Simulation summary

According to rev-vdW-DF2, PtVMoS₆ in Cm, No. 8 (pressurized to 2 GPa) has a density of states within about 0.2 eV of the Fermi energy of 0.327 states/eV per atom.
At the HSE level, ZnNbVO₆ in Cm, No. 8 (uniaxial strain ∥ [100]: +1%) shows a maximum first-shell O–neighbour separation r_max of 2.073 Å and an average transverse strain of -0.295 %.
At the PET-OMat-S (machine-learned potential) level, Fe₂In₃ in P3̄m1, No. 164 (biaxially strained by -1% in the (0001) plane) shows a strain energy of 2.145 meV per atom and a mean biaxial stress (tension positive) of -1.816 GPa.
At the PET-OMat-S (machine-learned potential) level, Ti₄CoHg₃ in P4/mmm, No. 123 (remark: doubtful: it relaxed to a cell whose proportions differ from the given one's by over 8%) shows a V/N of 17 A^3/atom.
At the GGA-PBEsol level, UBi in Pm-3m shows a ρ_calc of 14.00 g cm⁻³, a nearest-neighbor distance averaged over all atoms of 3.254 Å, a unit cell dimension a of 3.757 Å and an average of the 8 shortest interatomic distances from the Bi site of 3.254 Å. As measured, UBi (tetragonal) has a density of 13.6 g/cm³.
At the GGA-PBEsol level, MoRuGe in P6̄m2, No. 187 shows a bulk elastic modulus of 255 GPa.
At the SevenNet-0 (machine-learned potential) level, Y₄PdO₇ in C2/m, No. 12 shows an enthalpy of formation of -3.0 eV per atom.
According to r2SCAN+D3(BJ), C26H26S2 in P-1 (remark: doubtful) has an electron effective mass m* of 3.34 m₀.
According to PET-OMat-S (machine-learned potential), Pt₃Ir₂CuAl₆ in Cmmm, No. 65 has a V/N of 14 A^3/atom.
According to r²SCAN, V₃Mn₄Si in R3̄m, No. 166 (remark: doubtful) has a density of states within about 0.2 eV of the Fermi energy of 0.382 states/eV per atom, a DOS spin polarization near EF of -85.27 % and a highest spin moment of any atom of 1.414 Bohr magnetons.
At the GGA-PBEsol level, Cu2Cr3TaS8 in R-3m (remark: not the ground state) shows an isotropic aggregate VS of 2.787 km s⁻¹ and an elastic-constant Debye temperature TD of 363.4 K.
According to GGA-PBEsol, Zn₂GeVP₄ in I4̄, No. 82 (at the lattice parameters of Zn₂GeSiP₄) has a density of states within about 0.2 eV of the Fermi energy of 0.296 states/eV per atom, a DOS spin polarization near EF of 72.04 % and a highest spin moment of any atom of 0.832 Bohr magnetons.